At the HSE06 hybrid DFT level, InAu2Sb (No. 166) shows a lowest optical phonon at the zone centre (negative if imaginary) of 75.84 cm⁻¹.